Simulation summary

compound & system & functional & remark & result \\
\hline
bare Pt(111) & ordered monolayer of the amine C10H6F17N (R-NH2 → RNH2*, R = 1H,1H,2H,2H-perfluorodecyl), 3 molecules per nm², 1 per cell & rev-vdW-DF2 & - & number of gauche defects in the tails 0 per cell; mean number of surface anchoring bonds 1 per molecule; molecule–substrate bond length d(N–Pt) 2.16 Å \\
bare tetragonal SrTiO3(001), SrO-ended & ordered monolayer of the phosphonic acid C4H11O3P (R-PO(OH)2 → RPO3H* + H*, R = butyl, H* on a surface anion), 2.2 molecules per nm², 2 per cell & rev-vdW-DF2 & protons moved, so the layer isn't quite the equation's product; includes a rearrangement of the surface & number of gauche defects in the tails 0 per cell; mean number of surface anchoring bonds 5 per molecule; average length of the bonds between the molecule's oxygen and surface strontium 2.62 Å \\
clean Re(0001) & ordered monolayer of the phosphonic acid C8H19O3P (R-PO(OH)2 → RPO3H* + ½ H2, R = octyl), surface density 5.08 molecules per nm², 1 in each cell & rev-vdW-DF2 & - & number of gauche defects in the tails 0 per cell; mean number of surface anchoring bonds 3 per molecule; average length of the bonds between the molecule's oxygen and surface rhenium 2.28 Å \\
clean Co(0001) & ordered monolayer of the thiol C11H25NS (R-SH → RS* + ½ H2, R = 11-aminoundecyl), surface density 5.44 molecules per nm², 2 in each cell & rev-vdW-DF2 & - & number of gauche defects in the tails 0 per cell; mean number of surface anchoring bonds 3 per molecule; average length of the bonds between the molecule's sulfur and surface cobalt 2.35 Å \\
bare Ta(110) & ordered monolayer of the thiol C11H24OS (R-SH → RS* + ½ H2, R = 11-hydroxyundecyl), 4.35 molecules per nm², 1 per cell & rev-vdW-DF2 & - & number of gauche defects in the tails 0 per cell; mean number of surface anchoring bonds 4 per molecule; average length of the bonds between the molecule's sulfur and surface tantalum 2.59 Å \\
clean Ir(111) & ordered monolayer of the amine C12H27N (R-NH2 → RNH2*, R = dodecyl), surface density 4.49 molecules per nm², 2 in each cell & rev-vdW-DF2 & - & number of gauche defects in the tails 0 per cell; mean number of surface anchoring bonds 1 per molecule; average length of the bonds between the molecule's nitrogen and surface iridium 2.20 Å \\
clean ZrN(100) & ordered monolayer of the amine C12H27N (R-NH2 → RNH2*, R = dodecyl), surface density 3.18 molecules per nm², 1 in each cell & rev-vdW-DF2 & - & number of gauche defects in the tails 0 per cell; mean number of surface anchoring bonds 1 per molecule; molecule–substrate bond length d(N–Zr) 2.45 Å \\
clean Ni(111) & ordered monolayer of the carboxylic acid C13H26O2 (R-COOH → RCOO* + ½ H2, R = dodecyl), surface density 4.81 molecules per nm², 1 in each cell & rev-vdW-DF2 & - & number of gauche defects in the tails 0 per cell; mean number of surface anchoring bonds 2 per molecule; average length of the bonds between the molecule's oxygen and surface nickel 1.94 Å \\
bare NiAl(110) & ordered monolayer of the carboxylic acid C13H26O2 (R-COOH → RCOO* + ½ H2, R = dodecyl), 4.33 molecules per nm², 1 per cell & rev-vdW-DF2 & - & number of gauche defects in the tails 0 per cell; mean number of surface anchoring bonds 2 per molecule; average length of the bonds between the molecule's oxygen and surface aluminum 1.90 Å \\
clean Nb(110) & ordered monolayer of the amine C12H27N (R-NH2 → RNH2*, R = dodecyl), surface density 4.34 molecules per nm², 1 in each cell & rev-vdW-DF2 & - & number of gauche defects in the tails 0 per cell; mean number of surface anchoring bonds 1 per molecule; molecule–substrate bond length d(N–Nb) 2.37 Å \\
H–Ge(100)-2×1 (two H per dimer, one on each Ge) & ordered monolayer of the alkene C13H27N (Ge-H* + R-CH=CH2 → Ge-CH2CH2R*, R = 11-aminoundecyl), surface density 3.13 molecules per nm², 1 in each cell & rev-vdW-DF2 & - & number of gauche defects in the tails 0 per cell; mean number of surface anchoring bonds 1 per molecule; molecule–substrate bond length d(C–Ge) 2.00 Å \\
clean monoclinic ZrO$_2$(-111) & ordered monolayer of the amine C10H6F17N (R-NH2 → RNH2*, R = 1H,1H,2H,2H-perfluorodecyl), surface density 3.38 molecules per nm², 3 in each cell & rev-vdW-DF2 & - & number of gauche defects in the tails 0 per cell; mean number of surface anchoring bonds 1 per molecule; average length of the bonds between the molecule's nitrogen and surface zirconium 2.45 Å \\
Si(110):H (1 H per topmost Si) & ordered monolayer of the alkyne C10H18 (Si-H* + R-C≡CH → Si-CH=CHR*, R = octyl), surface density 3.19 molecules per nm², 2 in each cell & rev-vdW-DF2 & - & number of gauche defects in the tails 0 per cell; mean number of surface anchoring bonds 1 per molecule; average length of the bonds between the molecule's carbon and surface silicon 1.87 Å \\
clean RuO$_2$(110) & ordered monolayer of the phosphonic acid C12H27O3P (R-PO(OH)2 → RPO3H* + H*, R = dodecyl, H* on a surface anion), surface density 5.1 molecules per nm², 2 in each cell & rev-vdW-DF2 & r2SCAN+rVV10's magnetism here may be an artefact; not every molecule is bonded to the surface; protons moved, so the layer isn't quite the equation's product; without spin, though the layer may be magnetic & number of gauche defects in the tails 0 per cell; mean number of surface anchoring bonds 1 per molecule; average length of the bonds between the molecule's oxygen and surface ruthenium 2.08 Å \\
bare monoclinic HfO2(001) & ordered monolayer of the carboxylic acid C12H25NO2 (R-COOH → RCOO* + H*, R = 11-aminoundecyl, H* on a surface anion), 3.79 molecules per nm², 1 per cell & rev-vdW-DF2 & includes a rearrangement of the surface & number of gauche defects in the tails 0 per cell; mean number of surface anchoring bonds 3 per molecule; average length of the bonds between the molecule's oxygen and surface hafnium 2.34 Å \\
clean Rh(111) & ordered monolayer of the thiol C12H23F3S (R-SH → RS* + ½ H2, R = 12,12,12-trifluorododecyl), surface density 4.6 molecules per nm², 2 in each cell & rev-vdW-DF2 & - & number of gauche defects in the tails 0 per cell; mean number of surface anchoring bonds 2.5 per molecule; average length of the bonds between the molecule's sulfur and surface rhodium 2.40 Å \\
clean Al(111) & ordered monolayer of the sulfonic acid C12H26O3S (R-SO3H → RSO3* + ½ H2, R = dodecyl), surface density 4.84 molecules per nm², 1 in each cell & rev-vdW-DF2 & - & number of gauche defects in the tails 0 per cell; mean number of surface anchoring bonds 2 per molecule; average length of the bonds between the molecule's oxygen and surface aluminum 1.98 Å \\
clean AlN(10-10) & ordered monolayer of the amine C4H11N (R-NH2 → RNH2*, R = butyl), surface density 2.59 molecules per nm², 2 in each cell & rev-vdW-DF2 & protons moved, so the layer isn't quite the equation's product & number of gauche defects in the tails 0 per cell; mean number of surface anchoring bonds 1.5 per molecule; average length of the bonds between the molecule's nitrogen and surface aluminum 1.99 Å \\
clean Au(111) & ordered monolayer of the alkyne C14H26 (R-C≡CH → RCC* + ½ H2, R = dodecyl), surface density 4.58 molecules per nm², 1 in each cell & rev-vdW-DF2 & without the herringbone reconstruction & number of gauche defects in the tails 0 per cell; mean number of surface anchoring bonds 3 per molecule; average length of the bonds between the molecule's carbon and surface gold 2.28 Å \\
clean Cu(110) & ordered monolayer of the thiol C18H38S (R-SH → RS* + ½ H2, R = octadecyl), surface density 4.46 molecules per nm², 2 in each cell & rev-vdW-DF2 & without the metal adatoms that real thiolates bind & number of gauche defects in the tails 0 per cell; mean number of surface anchoring bonds 2 per molecule; average length of the bonds between the molecule's sulfur and surface copper 2.27 Å \\
fully OH-capped 4H-SiC(0001) surface, one OH per topmost Si & ordered monolayer of the aminosilane C16H37NSi (O-H* + R-SiMe2(NMe2) → O-SiMe2R* + HNMe2, R = dodecyl), surface density 2.04 molecules per nm², 1 in each cell & rev-vdW-DF2 & on the hexagonally stacked one of this polytype's two terraces & number of gauche defects in the tails 0 per cell; mean number of surface anchoring bonds 1 per molecule; molecule–substrate bond length d(Si–O) 1.68 Å \\
clean Ag(111) & ordered monolayer of the carboxylic acid C7H5F9O2 (R-COOH → RCOO* + ½ H2, R = 1H,1H,2H,2H-perfluorohexyl), surface density 3.47 molecules per nm², 1 in each cell & rev-vdW-DF2 & - & number of gauche defects in the tails 0 per cell; mean number of surface anchoring bonds 3 per molecule; average length of the bonds between the molecule's oxygen and surface silver 2.37 Å \\
hydroxylated α-Al$_2$O$_3$(0001) surface with 15.3 bridging OH groups per nm² & ordered monolayer of the silanetriol C6H7F9O3Si (O-H* + R-Si(OH)3 → O-Si(OH)2R* + H2O, R = 1H,1H,2H,2H-perfluorohexyl), surface density 2.56 molecules per nm², 1 in each cell & rev-vdW-DF2 & the silanes aren't cross-linked & number of gauche defects in the tails 0 per cell; mean number of surface anchoring bonds 1 per molecule; molecule–substrate bond length d(Si–O) 1.64 Å \\
adsorbate-free W$_2$N(001) (tetragonal, β-Mo$_2$N prototype) & ordered monolayer of the amine C4H11N (R-NH2 → RNH2*, R = butyl), surface density 3.64 molecules per nm², 2 in each cell & rev-vdW-DF2 & - & number of gauche defects in the tails 0 per cell; mean number of surface anchoring bonds 1 per molecule; average length of the bonds between the molecule's nitrogen and surface tungsten 2.27 Å \\